First-principles data

HISS gives yttrium replacing silicon in low quartz (SiO2) (overall spin moment 2 μB when the defect charge is +1, 1 μB when it is 0) (remark: it has rearranged away from the named sites; the same atoms are lower as another defect) a configuration coordinate displacement ΔQ for the +1/0 transition of 5.52 amu^½ Å and a largest atomic displacement between the +1 and 0 charge states of 0.43 Å.
HSE06 predicts that a vacancy–hydrogen defect pair (V_Ti–H_i) in anatase TiO2 (space group I41/amd, #141) (ground-state configuration in each charge state) (remark: not checked against measurements) has a lowest eigenvalue of the elastic dipole tensor in charge state -3, with the Fermi level at the VBM (positive for lattice expansion) of -0.1 eV, a middle of the three eigenvalues of the elastic dipole P, charge state q = -3, Fermi level pinned at the VBM, P > 0 for expansion of 12.2 eV and a most positive principal value of the elastic dipole tensor for charge state -3, Fermi level pinned at the VBM (positive for an expansive defect) of 13.9 eV.
PBEsol ΔSCF on r2SCAN+rVV10 geometries gives a surface Ga atom (bonded to 3 O, and to O of the adsorbate; 1.3 Å below the adsorbate-free surface's top heavy atom) beside intact adsorbed O3 on amorphous InGaZnO4 with a surface OH density of 6.9 nm⁻² (coverage = 0.86/nm2) (remark: its lab check passed, but had no case like this; one small patch, and a learned potential made the glass; the surface is metastable, as it has a lower form; a bond of the surface opens) a Ga 2p3/2 BE shift from the substrate signal of 0.45 eV.
r2SCAN+rVV10 gives the reaction Pd* + 2 Cl* + 2 CO(g) → Pd vacancy + PdCl2(CO)2(g) at a top Pd atom (originally bonded to 4 Cl) on (110)-oriented α-PdCl2 (lateral cell area of 1.55 nm²) (remark: not checked against measurements) an energy of the overall reaction per atom removed of 1.93 eV.
r2SCAN gives wurtzite GaN with In on 41.7% of the cation sites (stress-free, one quasi-random Ga28In20N48 cell) (remark: not checked against measurements) a longitudinal wave velocity along the c axis at constant electric displacement of 6.97 km s⁻¹.
r2SCAN+rVV10 predicts that a freestanding (111)-oriented HfO2 thin film 8 cation layers thick, cut from the ferroelectric orthorhombic Pca2_1 phase (polarization along c, per 45 Å² cell: 4 H2O on each side, 1 H⁺ removed from the positive side and added to the negative side) (remark: not checked against measurements; some molecules are loosely bound and turn easily; sensitive to the arrangement of H; the k-mesh can miss a band edge) has an ionisation energy E_I on the P+ side of 6.16 eV and an ionisation energy at the polarisation's negative face of 4.96 eV.
r2SCAN + Landauer transport predicts that the Σ73 (661)[1-10] symmetric tilt grain boundary in fcc Al (remark: this method missed its lab check) has an areal resistance of 0.283 fΩ m², a ⟨R⟩, average electron reflection probability of 27.9 % and a ballistic Landauer conductance per unit area of 0.9866 ×10¹⁵ S/m².
B3LYP-D4/C-PCM predicts that the third transition state in the aqueous cleavage of the Si-C bond of Si(OH)3-C(SiH3)3 (a cluster model of SiC or SiCO) by HF2⁻ (3 further explicit waters, etchant at 1 mol/L, associative path; at this point: 3 H transfers) has a r(Si–C_leaving) of 4.921 Å and a magnitude of the imaginary frequency ν‡ of 928 1/cm.
rev-vdW-DF2 gives an ordered monolayer of the carboxylic acid C13H23F3O2 (R-COOH → RCOO* + ½ H2, R = 12,12,12-trifluorododecyl) on bare Mo(110) (4.77 molecules per nm², 1 per cell) (remark: this kind of calculation missed its lab check; such tilts were far too large; a carboxylate has bent over, and binds through its carbon too) a cant angle of the chains from the surface normal of 34 °.
RPBE on rescaled rev-vdW-DF2 geometries predicts that one C atom replacing one Si atom 1.5 Å under the Si-terminated (011) face of IrSi (axis convention b < a < c) (remark: the same calculation in rev-vdW-DF2 missed its lab check on pure metals) has a substitution energy E_subst with CH4 gas minus 2 H2 as the C source and solid Si as the Si sink of 4.96 eV and a ΔE_seg (this site minus the equivalent site at 4.5 Å depth) of -0.39 eV.
PBEsol (partly with r2SCAN force constants) + T-matrix and Boltzmann transport gives antimony replacing aluminum in corundum (Al2O3) (defect charge -2, Sb in a relaxed off-site position, scattering by free carriers excluded, 1e20 defects per cm³) (remark: the same calculation in r2SCAN missed its lab check on dopants that give free carriers; the change in the bonds probably reaches beyond the atoms calculated) an average phonon-defect relaxation rate 1/τ at 2 THz, mass mismatch only of 1.4 ns⁻¹, an average phonon-defect relaxation rate 1/τ at 3 THz, mass mismatch only of 13 ns⁻¹, an average phonon-defect relaxation rate 1/τ at 4 THz, mass mismatch only of 140 ns⁻¹, an average phonon-defect relaxation rate 1/τ at 6 THz, mass mismatch only of 120 ns⁻¹, an average phonon-defect relaxation rate 1/τ at 8 THz, mass mismatch only of 72 ns⁻¹ and an average phonon-defect relaxation rate 1/τ at 12 THz, mass mismatch only of 39 ns⁻¹.
PBEsol + Landauer transport predicts that Ni occupying Al sites at a symmetric tilt boundary in CsCl-type RuAl (Σ = 5, boundary plane (310), tilt axis [001]) (with 1.18 solute atoms per square nanometre) (remark: the same calculation in r2SCAN missed its lab check on pure metals' clean boundaries; what a magnetic solute adds depends strongly on the functional; the functionals differ on the solute's moment; may not be converged; its magnetic state is unsure) has an AR_↑ of 4.54 fΩ m² and a spin-down RA product of 4.54 fΩ m².
r2SCAN gives a fluorine–vacancy defect pair (F_N–V_Ga) in wurtzite GaN (space group P63mc, #186) (charge -1, Cs symmetry, atom: the defect's F, with 3 Ga as neighbours) a highest local vibrational mode (LVM) frequency with only this atom allowed to move of 307 1/cm, an Einstein wavenumber along the intermediate principal axis (all other atoms fixed) of 293 1/cm, a ν̃_E (softest axis, all other atoms fixed) of 234 1/cm and an Einstein frequency along the stiffest axis (all other atoms fixed, 72-site supercell, single k-point) of 307 1/cm.
PBEsol ΔSCF on r2SCAN+rVV10 geometries gives an N atom (bonded to 2 C and Sn; one of 4 alike) of gaseous tetrakis(ethylmethylamido)tin (Sn(NEtMe)4) (gas phase, single molecule) an E_B(N 1s) (E_vac = 0, calibrated to one experimental line) of 403.29 eV and a XPS chemical shift of N 1s vs. N bonded to 3 H in NH3(g) of -2.23 eV.
PBEsol gives interstitial hydrogen in fcc Au (in the most stable geometry along its diffusion pathway) (remark: this method missed its lab check) a relaxation volume ΔV_rel of 4.3 Å³.
RPBE gives a coherent epitaxial Co film on Ir(110) (remark: the same calculation in r2SCAN+rVV10 missed its lab check on wetting) a film growth energy per atom for ML 1 with unstrained bulk metal as the reference (negative sign = wetting) of -0.30 eV, an energy cost per atom of growing monolayer 2 from strain-free bulk metal of 0.28 eV, a first-monolayer wetting energy per unit area relative to the bulk metal (negative = wetting) of -0.46 J/m2, an E_b(1 ML) = (E_slab + N E_atom − E_ML/slab)/N of 4.66 eV and an energy change per atom on swapping the first monolayer with the substrate's outermost layer of 0.44 eV.
HSE06 gives N on O's site in amorphous In-Ga-Zn oxide (In:Ga:Zn = 3:1:1) (at an O site originally bonded to Ga at 1.83 Å, In at 2.07 Å, In at 2.20 Å) (remark: a learned potential made the glass; not checked against measurements, and a related check on crystals missed; one site in one model) an E(−/+) - E_VBM of 1.79 eV.
HSE06 on r2SCAN+rVV10 geometries gives wurtzite Zn0.67Mg0.33O doped with 8.33% Be on the cation sites (0 GPa, one Zn28Mg16Be4O48 quasirandom supercell, lowest of the unconstrained ferroelectric switching paths found, 48 formula units) (remark: not checked against measurements) an energy barrier for polarization reversal of 44.1 meV per formula unit.
dielectric-dependent range-separated hybrid r2SCAN predicts that substitutional defect Bi_Ga in an unsupported GaSe sheet one monolayer thick (remark: such values missed their lab check) has an E(+/2+) - E_VBM of 0.40 eV, an E_CBM - E(+/2+) of 3.34 eV, an ε(+2/+1) − E_vac of -6.39 eV, an E(0/+) - E_VBM of 1.03 eV, a donor ionization energy (0/+) of 2.71 eV and an ε(+1/0) − E_vac of -5.76 eV.
B2GP-PLYP-D3(BJ)//ωB97X-D3(BJ) predicts that the gas-phase dissociative ionization e⁻ + BH2(NH3) → BH(NH3) + H⁺ + 2 e⁻ (remark: not checked against measurements; a ground state's spin is unsure) has a thermochemical reaction threshold ΔE(0 K) of 17.76 eV.
RPBE//PBE0-D3(BJ) predicts that the gas-phase reaction Si(CH3)3(N(C(CH3)(NCH(CH3)2))(CH(CH3)2)) → Si(CH3)3(N(C(CH3)(N))(CH(CH3)2)) + CH3CHCH3 (remark: not checked against measurements) has a 298 K enthalpy of reaction of 246.5 kJ/mol.
scalar-relativistic r2SCAN predicts that a pair of neutral N and Au atoms in vacuum (lowest unrestricted SCF solution located) has a 2M_S at R = 1.1 Å of 2, a 2M_S at R = 1.2 Å of 2, a 2M_S at R = 1.3 Å of 2, a 2M_S at R = 1.4 Å of 2, a 2M_S at R = 1.5 Å of 2 and a 2M_S at R = 1.6 Å of 2.
RPBE//rev-vdW-DF2 gives hydrogen transfer from adsorbed HCO to the N-terminated ε-TaN(10-11) surface to form adsorbed CO (remark: the saddle has no imaginary mode on a rigid slab; the barrier may be too low, as DFT didn't follow the whole path) an E_a from the adsorbed reactant of 1.21 eV.
r2SCAN + SOC gives Hf2SnC MAX phase (crystal structure from r2SCAN) a Fermi velocity averaged over the Fermi surface of 7.53 ×10⁵ m/s.